DFT results

α-Al2O3 (0001), clean surface, reaction Al(OiPr)* + iPrOH(g) → Al(OiPr)2* + H* (on O) at a top Al atom (originally bonded to 3 O), 1.37 nm² surface cell by HSE06-D3(BJ)//r²SCAN+rVV10 (remark: not checked against measurements) => reaction energy of the ligand's uptake -2.73 eV
non-crystalline HfF4, ligand transfer F* + AlCl(CH3)2 → Cl* + AlF(CH3)2, which hands Cl to a top Hf atom (originally bonded to 6 F), 1.39 nm² surface cell by HSE06-D3(BJ)//r²SCAN+rVV10 (remark: r2SCAN+rVV10 missed its lab check on barriers; a barrierless path may exist; a lower path may exist; much of the barrier may be the way back from a partly reacted state; one site of one small amorphous model) => relative energy of the transition state, with the separated reactants as zero -0.81 eV, reverse reaction barrier with the products still adsorbed 0.67 eV
β-silicon carbide, Mo substituting for Si (MoSi), [defect] = 1×10²⁰ cm⁻³, q = +2, ignoring scattering from mobile carriers by PBEsol (partly with r²SCAN force constants) + T-matrix and Boltzmann transport (remark: the same calculation in r2SCAN missed its lab check on dopants that give free carriers; the defect's scattering is probably a little low; from a small supercell, whose images affect the defect strongly) => ⟨τ_ph-def⁻¹⟩ at 2 THz (IFC perturbation only) 0.24 ns⁻¹, ⟨τ_ph-def⁻¹⟩ at 3 THz (IFC perturbation only) 1.2 ns⁻¹, ⟨τ_ph-def⁻¹⟩ at 4 THz (IFC perturbation only) 3.9 ns⁻¹, ⟨τ_ph-def⁻¹⟩ at 6 THz (IFC perturbation only) 18 ns⁻¹, ⟨τ_ph-def⁻¹⟩ at 8 THz (IFC perturbation only) 60 ns⁻¹, ⟨τ_ph-def⁻¹⟩ at 12 THz (IFC perturbation only) 59 ns⁻¹
Br on Se's site in free-standing monolayer GaSe by DFT-HSE06 (remark: a lower bound, as the guest's own compounds aren't counted; not checked against measurements) => neutral defect formation energy under Ga-rich conditions, with μ_Br referenced to solid Br 0.05 eV, neutral defect formation energy under Se-rich conditions, with μ_Br referenced to solid Br 1.47 eV
an isolated pair of neutral Ga and Sr atoms, lowest electronic state found, relative to the separate atoms by scalar-relativistic MP2 (remark: not checked against measurements) => E_int at R = 0.4 Å 3586.7 eV, E_int at R = 0.45 Å 2557.3 eV, E_int at R = 0.5 Å 1873.9 eV, E_int at R = 0.6 Å 1061.8 eV, E_int at R = 0.7 Å 585.2 eV, E_int at R = 0.8 Å 343.1 eV
first TS along the Si-N cleavage path for attack of H3PO4 on the silicon nitride model cluster Si(NH2)(OH)2-N(SiH3)2 (solvent: water), 3 further explicit waters, etchant at 1 mol/L, associative path; at this point: Si-O forms by ωB97M-V/SMD//B3LYP-D4 => Si–N(leaving group) Wiberg bond index 0.75, IAO partial charge of the central Si 1.84 e, IAO partial charge of the leaving nitrogen atom -1.34 e, Wiberg bond order (WBO) of the forming silicon–oxygen bond 0.15
amorphous Ga2O3 (a-Ga2O3), O atom (bonded to 3 Ga at 1.87 to 1.92 Å), non-defective cell, melt-quench realization 4 by HSE06 on r²SCAN geometries (remark: such values missed their lab check; a learned potential made the glass) => electric quadrupole coupling constant C_Q of the O-17 nucleus 5.41 MHz
water molecule taken up intact or as two OH groups by an amorphous oxide of indium, gallium and zinc in the atomic ratio 4:1:1, Fermi level at the conduction band minimum, against water vapour by DD-PBE0 (remark: a learned potential made the glass; not checked against measurements, and a related check on crystals missed; without dispersion) => standard deviation over sites beside voids of the formation energy (charge 0, as two hydroxyls) 0.44 eV, standard deviation over sites beside voids of the formation energy (charge 0, as a whole molecule) 0.28 eV
siloxane-bridged (0001) surface of α-quartz SiO2, initially bare, after substitution of 2 Cl for each of 7.0 O atoms per nm², reaction O(surface) + 2 HCl(g) → 2 Cl(surface) + H2O(g), 1.44 nm² surface cell by rev-vdW-DF2//r²SCAN+rVV10 (remark: not checked against measurements; a rebuilt layer, which a real surface needn't reach) => cumulative average reaction energy up to this coverage, starting from zero 0.07 eV, incremental reaction energy, averaged from 4.9 per nm² up to this coverage 0.49 eV
Si-substituted ZrO2 (monoclinic, P21/c) with a Si cation fraction of 6.25%, on a (111) polar-phase template at +3% epitaxial strain, in its own energetically favored orientation, one Zr30Si2O64 quasirandom configuration by r²SCAN+rVV10 => crystal density 5.780 g/cm^3, effective polar optical phonon frequency 321 cm^-1
carbon-doped oxide (SiCOH) with two CH3 for every three Si (amorphous Si27C18O45H54 model), reaction Si-O + HCl → Si-Cl + H-O of one molecule with one Si-O bond, transition structure for scission of a representative 1.62 Å bond in a 145° Si–O–Si bridge, target Si bound to 4 O, departing O to 2 Si by r²SCAN+rVV10 (remark: the glass is a bond-switching model) => r(Si_attacked–O_leaving) 1.96 Å, d(Si–Cl) between the attacked atom and the Cl from the molecule 2.30 Å, separation of the migrating hydrogen from the molecule-derived chlorine 2.05 Å, distance between the leaving-group oxygen and the transferring hydrogen 0.99 Å
two-atom system of uncharged Na and Br in free space, lowest-lying state found, unrestricted orbitals by scalar-relativistic r²SCAN => S² expectation value at an internuclear distance of 0.5 Å 0.00, S² expectation value at an internuclear distance of 0.6 Å 0.00, S² expectation value at an internuclear distance of 0.7 Å 0.00, S² expectation value at an internuclear distance of 0.8 Å 0.00, S² expectation value at an internuclear distance of 0.9 Å 0.00, S² expectation value at an internuclear distance of 1 Å 0.00
the gas-phase reaction LaCp3 + NH3 → LaCp2(NH2) + CpH by ωB97M(2)//PBE0-D3(BJ) (remark: not checked against measurements; the saddle lies below the separated products; the barrier from the reactants' complex may be much higher) => one-step enthalpic barrier at 298 K, measured from the isolated reactants 94.6 kJ/mol
Cl-terminated Si(111) with one Cl per top-layer Si atom, etch step H(g) → H (on its neighbour Si), with none of the surface's bonds parted (the first reaction of H• near the Si-Si back bond of (*Si)3SiCl), 1.15 nm² surface cell by transition-state theory on HSE06-D3(BJ)//r²SCAN+rVV10 with a CCSD(T) cluster correction (remark: this method missed its lab check on barriers; another bond may react more easily; semilocal DFT tends to lower or remove radicals' barriers; the saddle may be that of another motion) => log10 of the rate per empty site in s⁻¹ for gas-phase reactant at 1 Torr crossing the barrier at 25 °C 0.3, log10 of the rate per empty site in s⁻¹ for gas-phase reactant at 1 Torr crossing the barrier at 250 °C 2.4, log10 of the rate per empty site in s⁻¹ for gas-phase reactant at 1 Torr crossing the barrier at 600 °C 3.5
cubic Laves phase LaAl2 (Fd-3m), r2SCAN lattice parameters and atomic positions by r²SCAN+SOC => average Fermi velocity 4.71 ×10⁵ m/s
V_O–H complex near the a-Al2O3/a-InGaZnO4 interface, 6.6 angstroms inside the InGaZnO4 (amorphous) from interface 2 by DFT-HSE06 (remark: one site in one model; the passivant doesn't stay bonded at the defect) => net spin magnetic moment in charge state +2 1 μ_B, H–O bond length, the shortest bond of the H atom, in charge state +2 1.005 Å, IAO charge of the H atom, charge state +2 0.38 e, highest Hirshfeld atomic spin density, on In, q = +2 0.32 μ_B
cyclo[C(CC)CCC(CH2)CHCH] adsorbed on Ru(10-15) by rev-vdW-DF2 (remark: this method missed its lab check) => formation energy with CH4(g) and H2(g) as reference states 8.05 eV
gaseous ZrH3 by PBE0-D3(BJ) => r(Zr-H) between the central atom and the ligand 1.856 Å, IAO charge on the central Zr 1.02 e, QTAIM atomic charge q(Zr) at the central atom 1.71 e
graphite(0001), one impact of a neutral 5 eV Ar atom, incident at 60° from the normal, on a line that passes 1.42 Å from C at the top and 1.17 Å from C at the top, slab at 0 K by r²SCAN molecular dynamics (remark: not checked against measurements; the total energy wasn't well conserved; the error in the total energy is over a tenth of the energy lost; one trajectory, not a mean) => final translational energy E_f of scattered Ar 3.84 eV, reflected Ar energy as a percentage of its incident energy 76.8 %
WSi2 (tungsten disilicide) (I4/mmm), unsupported Ø 0.95 nm nanowire with [110] axial orientation, made, 24 atoms per unit cell, composition W8Si16 by PBEsol on rescaled r²SCAN geometries (remark: partly reconstructed from the ideal cut) => electronic density of states at the Fermi energy, N(E_F) 0.335 states/(eV atom)
one W atom on free-standing monolayer 1H-MoS2 with two S vacancies, one in each face and as close as they can be, at 2% biaxial tension by rev-vdW-DF2 on r²SCAN+rVV10 geometries (remark: the same calculation in r2SCAN+rVV10 missed its lab check) => −ΔE_ads at the most stable site, relative to the free atom 6.25 eV, transition-state energy for penetration relative to the free atom -4.16 eV, ΔE at the most stable site, relative to an adatom on the defect-free sheet -1.61 eV, energy at the top of the pass-through path measured from the adatom state on the pristine monolayer 0.48 eV
an isolated pair of neutral Ti and Cs atoms, lowest electronic state found, relative to the separate atoms by scalar-relativistic PBE0 (remark: not checked against measurements) => E_int at R = 2.2 Å 1.688 eV, E_int at R = 2.4 Å 0.637 eV, E_int at R = 2.6 Å 0.090 eV, E_int at R = 2.8 Å -0.243 eV
rutile tin dioxide (P42/mnm), O self-interstitial (O_i), charge +1, C1 but nearly C2 symmetry, local vibrational mode: the highest of 2, mainly a stretch of O-O by DFT-r2SCAN (remark: its lab check passed, but had no case like this) => change in harmonic vibrational frequency upon ¹⁸O labeling of the ¹⁶O atom of the defect -32.1 cm^-1, isotopic shift in harmonic frequency on substituting ¹⁸O for ¹⁶O at a site 1.33 Å from the defect's O -32.0 cm^-1
Ce-substituted HfO2 (monoclinic, P21/c) with a Ce cation fraction of 6.25%, on a (111) polar-phase template at +3% epitaxial strain, in its own energetically favored orientation, one Hf30Ce2O64 quasirandom configuration by DFT-PBEsol (remark: not checked against measurements) => energy referenced to the polar Pca21 film -49.2 meV per formula unit